Calculated properties

BiF4Rb in #166 | SevenNet-l3i5 (machine-learned potential) | ΔHf -2.63 eV atom⁻¹